Computed values

We ran RPBE on rescaled PBEsol geometries on a freestanding 0.8 nm thick membrane with (111) surface orientation, made of Co (space group Fm3̄m, #225) (4 atomic layers) (remark: a lower magnetic state may have been missed) and found that its largest local magnetic moment on any atom is 1.74 μB, its minimum local magnetic moment (negative if antiparallel to the largest) is 1.70 μB and its sum of local magnetic moments per 4-atom cell is 6.88 μB. When a freestanding 1.12 nm thick membrane with (112) surface orientation, made of TaAs (space group I4₁md, #109) (10 atomic layers, unlike faces with the top one Ta-terminated) is calculated with RPBE on rescaled r2SCAN geometries (remark: functionals differ widely on its moments), the largest local magnetic moment on any atom is 0.51 μB, the minimum local magnetic moment (negative if antiparallel to the largest) is -0.01 μB and the sum of local magnetic moments per 20-atom cell is 1.76 μB. When a freestanding NW (wire axis ∥ [101̄0], D = 1.23 nm) of TaN (space group P6̄m2, #187) (56 atoms per repeat, as Ta28N28) is calculated with RPBE on rescaled r2SCAN geometries, the largest local magnetic moment on any atom is 0.23 μB, the minimum local magnetic moment (negative if antiparallel to the largest) is -0.07 μB and the sum of local magnetic moments per 56-atom cell is 1.90 μB. When a freestanding NW (wire axis ∥ [110], D = 1.25 nm) of NbP (space group I4₁md, #109) (36 atoms per repeat, as Nb18P18) is calculated with PBEsol on rescaled r2SCAN geometries (remark: partly reconstructed from the ideal cut; functionals differ widely on its moments; its moments gain little, and may vanish with more k-points), the largest local magnetic moment on any atom is 0.00 μB. We ran PBEsol on rescaled r2SCAN geometries on a freestanding NW (wire axis ∥ [100], D = 1.65 nm) of MoSi₂ (space group I4/mmm, #139) (51 atoms per repeat, as Mo17Si34) (remark: functionals differ widely on its moments; its moments gain little, and may vanish with more k-points) and found that its largest local magnetic moment on any atom is 0.00 μB. When cleavage on the (110) plane of TiN (space group Fm-3m) (cut between atomic planes 1.50 Å apart, with Ti and N outermost on both sides) is calculated with r2SCAN (remark: r2SCAN probably overstates the clean faces' magnetism), the largest site magnetic moment with the two halves pulled rigidly apart by 1.9 Å is 0.44 μB, the largest site magnetic moment with the two halves pulled rigidly apart by 2.6 Å is 0.46 μB, the largest site magnetic moment with the two halves pulled rigidly apart by 3.6 Å is 0.47 μB and the maximum atomic moment m_max in the large-separation limit of rigid cleavage is 0.47 μB. When a freestanding NW (wire axis ∥ [100], D = 0.65 nm) of CoSi (space group P2₁3, #198) (14 atoms per repeat, as Co7Si7) is calculated with r2SCAN (remark: partly reconstructed from the ideal cut; magnetic here, unlike the bulk, perhaps spuriously), the largest local magnetic moment on any atom is 1.58 μB, the minimum local magnetic moment (negative if antiparallel to the largest) is -0.05 μB and the sum of local magnetic moments per 14-atom cell is 6.41 μB. When cleavage through a sheet of Ge on Si sites in the (100) plane of Si (space group Fd-3m) (1.69 Ge per nm² or 1 per 4 primitive cells of the plane, neutral cell, cut between atomic planes 1.36 Å apart) is calculated with r2SCAN, the maximum atomic moment m_max in the large-separation limit of rigid cleavage is 0.10 μB.